Within DFT-PBE, Sc3AlO6 (Cmc21) is found to have a calculated density of 3.85 g cm⁻³, a decomposition energy (negative if stable) of 74 meV per atom and a cohesive energy of 6.78 eV atom⁻¹.
Li₂LaPd₂ (I4/mmm) was studied in PBEsol, quasi-harmonic to first order, where its PBEsol coefficient of linear thermal expansion (CLTE) at 300 K, averaged over the three axes equals 16.5 10⁻⁶/K, its mode-averaged Grüneisen parameter at 300 K calculated with the PBEsol functional equals 1.31, its PBEsol linear CTE along a at 300 K equals 9.8 10⁻⁶/K, its PBEsol thermal expansion coefficient of lattice parameter b at T = 300 K equals 9.8 10⁻⁶/K and its PBEsol linear thermal expansion coefficient along the c axis at 300 K equals 30.1 10⁻⁶/K.
Within DFT-r2SCAN, chalcopyrite MnGeAs₂ is found to have a calculated density of 4.91 g cm⁻³, a decomposition energy (negative if stable) of 62 meV per atom and a cohesive energy of 3.40 eV atom⁻¹.
Within r2SCAN+U, CoMn₂F₆ (P4₂/mnm) is found to have a largest altermagnetic band splitting of 0.23 eV, an avg. altermagnetic splitting ΔE_avg of 0.048 eV and a stabilization energy of the best altermagnetic state over the best non-altermagnetic state of 4.8 meV per magnetic atom.
Within PBEsol+U+V (U and V by linear response), TlNiPO₄ (Pna2₁) (element: Ni) is found to have a maximum local magnetic moment (PBEsol+U+V) of 1.70 Bohr magnetons.
Within DD-r2SCANH with spin-orbit coupling, KLiTe (P4/nmm) is found to have a DD-r2SCANH minimum direct gap minus fundamental gap of 0.00 eV.
LiCd2AlS4 (P-3m1) was studied in HSEsol, where its formation energy per atom equals -0.99 eV atom⁻¹.
Sr₃BiO₃Cl₃ (Pnma) was studied in r2SCAN+rVV10, where its magnetic moment equals 0.00 Bohr magnetons per atom.
Within the RPA on the volume (on PBEsol's orbitals), KAgCu₂Cl₄ (I222) is found to have a V0 (RPA) of 24.63 A^3/atom.
YPtAs (P6₃mc) was studied in the RPA on formation and cohesion (on PBEsol's orbitals) (remark: from grey As), where its formation energy from exact exchange plus RPA correlation (EXX+RPA) equals -1.31 eV atom⁻¹.
CaFe2O4 (Cmcm) was studied in r2SCAN+U, where its atomic volume equals 10.7 A^3/atom.
Within DFT-PBE, RhBi₃ (Pnma) is found to have an atomic volume of 28.1 A^3/atom.
Within DFT-r2SCAN, Ni₃AuSi₆ (R3̄m) is found to have a magnetic moment of 0.00 Bohr magnetons per atom.
Within PBEsol+DMFT at 600 K, Fe₅Ti₃O₁₄ (Cm) (double counting: following, kelvin: 600) is found to have a share of the density of states projected onto magnetic ions at the poorer edge of that gap of 8 %.
Li₆CoCl₈ Suzuki phase was studied in r2SCAN+U, where its transport spin polarization for the optimal current direction equals 0.0 %, its largest altermagnetic band splitting equals 0.00 eV and its avg. altermagnetic splitting ΔE_avg equals 0.000 eV.
Within r2SCAN+D4, Cd₃AsSe₄I (P6₃mc) is found to have an atomic volume of 29.0 A^3/atom.